Calculated properties

Boltzmann equation in PET-OMat, on a structure that the potential relaxed and DFT didn't predicts that Fe4P3O12 [Cc, no. 9] (temperature: 300) has a mean ratio of phonon linewidth to phonon frequency at 300 K from the Boltzmann equation with MLIP force constants of 2.35 %, a relative weight of the Wigner coherence term in κ_lat at 300 K (BTE with an ML interatomic potential) of 22.15 %, a fractional four-phonon scattering rate Γ4/Γ_tot of heat-carrying phonons at 300 K from the Boltzmann transport equation (BTE) using an ML interatomic potential of 7.1 % and a phonon mean free path at 50% cumulative lattice thermal conductivity at 300 K (BTE, machine-learning potential) of 15.6 nm.
Boltzmann equation in PET-OMat, on a structure that the potential relaxed and DFT didn't predicts that Mn2Cr3O12 [P21/c] (temperature: 300) has a mean ratio of phonon linewidth to phonon frequency at 300 K from the Boltzmann equation with MLIP force constants of 6.80 %, a relative weight of the Wigner coherence term in κ_lat at 300 K (BTE with an ML interatomic potential) of 64.00 %, a fractional four-phonon scattering rate Γ4/Γ_tot of heat-carrying phonons at 300 K from the Boltzmann transport equation (BTE) using an ML interatomic potential of 23.0 % and a phonon mean free path at 50% cumulative lattice thermal conductivity at 300 K (BTE, machine-learning potential) of 3.9 nm.
Boltzmann equation in PET-OMAD, on a structure that the potential relaxed and DFT didn't predicts that Sn5Te6 [R-3m] (temperature: 300) has a mean ratio of phonon linewidth to phonon frequency at 300 K from the Boltzmann equation with MLIP force constants of 2.56 %, a relative weight of the Wigner coherence term in κ_lat at 300 K (BTE with an ML interatomic potential) of 14.81 %, a fractional four-phonon scattering rate Γ4/Γ_tot of heat-carrying phonons at 300 K from the Boltzmann transport equation (BTE) using an ML interatomic potential of 13.9 % and a phonon mean free path at 50% cumulative lattice thermal conductivity at 300 K (BTE, machine-learning potential) of 13.2 nm.
Boltzmann equation in PET-OMat, on a structure that the potential relaxed and DFT didn't gives Ca2LaRuO6 [Pc] (temperature: 300) a mean ratio of phonon linewidth to phonon frequency at 300 K from the Boltzmann equation with MLIP force constants of 4.02 %, a relative weight of the Wigner coherence term in κ_lat at 300 K (BTE with an ML interatomic potential) of 27.96 %, a fractional four-phonon scattering rate Γ4/Γ_tot of heat-carrying phonons at 300 K from the Boltzmann transport equation (BTE) using an ML interatomic potential of 11.4 % and a phonon mean free path at 50% cumulative lattice thermal conductivity at 300 K (BTE, machine-learning potential) of 14.7 nm.
Boltzmann equation in PET-MAD, on a structure that the potential relaxed and DFT didn't gives Tl2GeSe3 [P-1, no. 2] (temperature: 300) a mean ratio of phonon linewidth to phonon frequency at 300 K from the Boltzmann equation with MLIP force constants of 11.75 %.
Boltzmann equation in PET-OMat, on a structure that the potential relaxed and DFT didn't predicts that NpBi6O12 [R-3, no. 148] (temperature: 300) has a mean ratio of phonon linewidth to phonon frequency at 300 K from the Boltzmann equation with MLIP force constants of 6.80 %, a relative weight of the Wigner coherence term in κ_lat at 300 K (BTE with an ML interatomic potential) of 37.00 %, a fractional four-phonon scattering rate Γ4/Γ_tot of heat-carrying phonons at 300 K from the Boltzmann transport equation (BTE) using an ML interatomic potential of 17.0 % and a phonon mean free path at 50% cumulative lattice thermal conductivity at 300 K (BTE, machine-learning potential) of 10.3 nm.
Boltzmann equation in PET-OMat, on a structure that the potential relaxed and DFT didn't predicts that BiGdTe3 [R3m, no. 160] (temperature: 300) has a mean ratio of phonon linewidth to phonon frequency at 300 K from the Boltzmann equation with MLIP force constants of 1.97 %, a relative weight of the Wigner coherence term in κ_lat at 300 K (BTE with an ML interatomic potential) of 2.89 %, a fractional four-phonon scattering rate Γ4/Γ_tot of heat-carrying phonons at 300 K from the Boltzmann transport equation (BTE) using an ML interatomic potential of 9.7 % and a phonon mean free path at 50% cumulative lattice thermal conductivity at 300 K (BTE, machine-learning potential) of 32.5 nm.
Boltzmann equation in PET-OMat, on a structure that the potential relaxed and DFT didn't gives RbVHP2O8 [Pc] (temperature: 300) a mean ratio of phonon linewidth to phonon frequency at 300 K from the Boltzmann equation with MLIP force constants of 8.30 %.
Boltzmann equation in PET-OMat, on a structure that the potential relaxed and DFT didn't gives FeAs2O6 [P-31m] (temperature: 300) a mean ratio of phonon linewidth to phonon frequency at 300 K from the Boltzmann equation with MLIP force constants of 1.10 %, a relative weight of the Wigner coherence term in κ_lat at 300 K (BTE with an ML interatomic potential) of 3.00 %, a fractional four-phonon scattering rate Γ4/Γ_tot of heat-carrying phonons at 300 K from the Boltzmann transport equation (BTE) using an ML interatomic potential of 5.0 % and a phonon mean free path at 50% cumulative lattice thermal conductivity at 300 K (BTE, machine-learning potential) of 33.5 nm.
Boltzmann equation in PET-OMat, on a structure that the potential relaxed and DFT didn't predicts that FeB2O4 [P-1, no. 2] (temperature: 300) has a mean ratio of phonon linewidth to phonon frequency at 300 K from the Boltzmann equation with MLIP force constants of 1.20 %, a relative weight of the Wigner coherence term in κ_lat at 300 K (BTE with an ML interatomic potential) of 4.00 %, a fractional four-phonon scattering rate Γ4/Γ_tot of heat-carrying phonons at 300 K from the Boltzmann transport equation (BTE) using an ML interatomic potential of 5.0 % and a phonon mean free path at 50% cumulative lattice thermal conductivity at 300 K (BTE, machine-learning potential) of 14.3 nm.
Boltzmann equation in PET-OMat, on a structure that the potential relaxed and DFT didn't predicts that Fe2BeO4 [Pnma, no. 62] (temperature: 300) has a mean ratio of phonon linewidth to phonon frequency at 300 K from the Boltzmann equation with MLIP force constants of 1.50 %, a relative weight of the Wigner coherence term in κ_lat at 300 K (BTE with an ML interatomic potential) of 4.00 %, a fractional four-phonon scattering rate Γ4/Γ_tot of heat-carrying phonons at 300 K from the Boltzmann transport equation (BTE) using an ML interatomic potential of 3.0 % and a phonon mean free path at 50% cumulative lattice thermal conductivity at 300 K (BTE, machine-learning potential) of 46.3 nm.
Boltzmann equation in PET-MAD, on a structure that the potential relaxed and DFT didn't gives Co4ZnGa11 [P2/m] (temperature: 300) a mean ratio of phonon linewidth to phonon frequency at 300 K from the Boltzmann equation with MLIP force constants of 1.83 %, a relative weight of the Wigner coherence term in κ_lat at 300 K (BTE with an ML interatomic potential) of 8.94 %, a fractional four-phonon scattering rate Γ4/Γ_tot of heat-carrying phonons at 300 K from the Boltzmann transport equation (BTE) using an ML interatomic potential of 7.8 % and a phonon mean free path at 50% cumulative lattice thermal conductivity at 300 K (BTE, machine-learning potential) of 28.7 nm.
Boltzmann equation in PET-OMat, on a structure that the potential relaxed and DFT didn't gives TiV2O4 [C2/m] (temperature: 300) a mean ratio of phonon linewidth to phonon frequency at 300 K from the Boltzmann equation with MLIP force constants of 2.45 %, a relative weight of the Wigner coherence term in κ_lat at 300 K (BTE with an ML interatomic potential) of 3.22 %, a fractional four-phonon scattering rate Γ4/Γ_tot of heat-carrying phonons at 300 K from the Boltzmann transport equation (BTE) using an ML interatomic potential of 8.5 % and a phonon mean free path at 50% cumulative lattice thermal conductivity at 300 K (BTE, machine-learning potential) of 22.3 nm.
Boltzmann equation in PET-MAD, on a structure that the potential relaxed and DFT didn't gives HfY2O5 [Pnma, no. 62] (temperature: 300) a mean ratio of phonon linewidth to phonon frequency at 300 K from the Boltzmann equation with MLIP force constants of 8.99 %.
Boltzmann equation in PET-OMat, on a structure that the potential relaxed and DFT didn't predicts that Gd2NaTe3 [C2/m, no. 12] (temperature: 300) has a mean ratio of phonon linewidth to phonon frequency at 300 K from the Boltzmann equation with MLIP force constants of 2.50 %, a fractional four-phonon scattering rate Γ4/Γ_tot of heat-carrying phonons at 300 K from the Boltzmann transport equation (BTE) using an ML interatomic potential of 10.2 % and a phonon mean free path at 50% cumulative lattice thermal conductivity at 300 K (BTE, machine-learning potential) of 61.7 nm.
Boltzmann equation in PET-MAD, on a structure that the potential relaxed and DFT didn't gives Ge3Te4 [R-3m, no. 166] (temperature: 300) a mean ratio of phonon linewidth to phonon frequency at 300 K from the Boltzmann equation with MLIP force constants of 1.88 %, a relative weight of the Wigner coherence term in κ_lat at 300 K (BTE with an ML interatomic potential) of 5.89 %, a fractional four-phonon scattering rate Γ4/Γ_tot of heat-carrying phonons at 300 K from the Boltzmann transport equation (BTE) using an ML interatomic potential of 9.1 % and a phonon mean free path at 50% cumulative lattice thermal conductivity at 300 K (BTE, machine-learning potential) of 16.7 nm.